Ba(NO$_2$)$_2$·H$_2$O (P6$_5$, no. 170) was studied in hybrid DFT (HSE06), where its theoretical band gap equals 4.36 eV.
Within hybrid DFT (HSE06), SrGeO$_4$H$_2$ (I$\bar{4}$2d, no. 122) is found to have a theoretical band gap of 6.17 eV.
Within hybrid DFT (HSE06), Ni$_{13}$Pt$_2$ (P$\bar{1}$, no. 2) is found to have a theoretical band gap of 0.00 eV.
KNa$_2$ZrF$_8$ (P2/m, no. 10) was studied in hybrid DFT (HSE06), where its theoretical band gap equals 4.24 eV.
Within hybrid DFT (HSE06), CsHgVBr$_6$ (C2, no. 5) is found to have a theoretical band gap of 2.43 eV.
Within r²SCAN+rVV10, Ag$_5$RhBr$_{12}$ (C2/m, no. 12) is found to have a theoretical band gap of 0.00 eV.
C$_{13}$H$_{15}$NO$_5$ (P$\bar{1}$, no. 2) was studied in hybrid DFT (HSE06), where its theoretical band gap equals 3.41 eV.
Within hybrid DFT (HSE06), Pb$_2$SbAt (R$\bar{3}$m, no. 166) is found to have a theoretical band gap of 0.00 eV.
CsAuSnSe$_3$ (C2/m, no. 12) was studied in hybrid DFT (HSE06), where its theoretical band gap equals 1.88 eV.
GaAlSb$_2$ (P$\bar{4}$m2, no. 115) was studied in hybrid DFT (HSE06), where its theoretical band gap equals 1.10 eV.
Within hybrid DFT (HSE06), TiCrIrGa (F$\bar{4}$3m, no. 216) is found to have a theoretical band gap of 0.00 eV.
Within hybrid DFT (HSE06), Cs4Al2S5 (P-1) is found to have a theoretical band gap of 4.09 eV.
RbBe$_2$PuCl$_8$ (R$\bar{3}$, no. 148) was studied in r²SCAN+rVV10, where its theoretical band gap equals 1.04 eV.
Within hybrid DFT (HSE06), PdTeO$_3$ (C2/m, no. 12) is found to have a theoretical band gap of 2.54 eV.
RhPtP (F$\bar{4}$3m, no. 216) was studied in hybrid DFT (HSE06), where its theoretical band gap equals 0.00 eV.
TlCeCuSe$_3$ (Cmcm, no. 63) was studied in hybrid DFT (HSE06), where its theoretical band gap equals 1.26 eV.
Within hybrid DFT (HSE06), CaH2P4O12 (P21/c) is found to have a theoretical band gap of 7.78 eV.
Within hybrid DFT (HSE06), Rb2La2TiS6 (C2/m) is found to have a theoretical band gap of 2.54 eV.
Rb$_3$Ag$_2$CaCl$_9$ (P$\bar{3}$m1, no. 164) was studied in hybrid DFT (HSE06), where its theoretical band gap equals 0.00 eV.
Within hybrid DFT (HSE06), MnUO$_4$ (Cmmm, no. 65) is found to have a theoretical band gap of 1.95 eV.
Cu$_3$Ni$_3$Te$_8$ (R$\bar{3}$m, no. 166) was studied in hybrid DFT (HSE06), where its theoretical band gap equals 0.00 eV.
C$_{13}$H$_{16}$FN$_5$O$_2$S$_2$ (P$\bar{1}$, no. 2) was studied in hybrid DFT (HSE06), where its theoretical band gap equals 4.15 eV.
Na$_3$LiI$_4$ (Cmmm, no. 65) was studied in hybrid DFT (HSE06), where its theoretical band gap equals 4.85 eV.
TmTe3 (Cmcm) was studied in hybrid DFT (HSE06) (remark: 4f levels left out), where its theoretical band gap equals 0.00 eV.